Formula; System; Functional; Remark; Result
α-cristobalite SiO2(101) surface with 4.9 F atoms per nm²; "surface Si atom (bonded to F and 3 O; 1.4 Å below the surface's top heavy atom; one of 4 alike)"; r2SCAN on r2SCAN+rVV10 geometries; -; "ground-state Bader charge of Si 3.24 e; Bader charge on core-ionised Si, counting the hole's positive charge 3.55 e"
bare Si(100) in the p(2×2) buckled-dimer reconstruction; "surface Si atom (bonded to 3 Si, and to I of the adsorbate; 0.5 Å below the adsorbate-free surface's top heavy atom; one of 3 alike) beside reacted TiI4 (split into I3Ti (on Si) and I (on Si)), coverage 0.85 per nm²"; r2SCAN on r2SCAN+rVV10 geometries; other products may be lower; "ground-state Bader charge of Si 0.07 e; Bader charge on core-ionised Si, counting the hole's positive charge -0.93 e; spread of initial-state Si 2p3/2 binding-energy shifts over like sites (maximum minus minimum) 0.38 eV"